{"compound": "amorphous InGaZnO4 of low density (5.53 g/cm³)", "system": "O atom (bonded to 1 In, 1 Ga and 1 Zn; to 1 In, 1 Ga and 2 Zn without the defect; 3.46 Å from the defect) at interstitial H (charge -1; as a hydroxyl; nearest metals Zn at 2.4 Å, Zn at 2.5 Å, Zn at 2.7 Å, In at 3.2 Å and Ga at 3.3 Å)", "method": "HSE06 on r2SCAN geometries", "remark": "such values missed their lab check; a learned potential made the glass; it may ionize in a larger cell; metals trap two of the electrons, and in HSE06 such forms are almost never as stable as charge +1; includes a lasting rearrangement of the glass", "C_Q(¹⁷O) [MHz]": -5.36}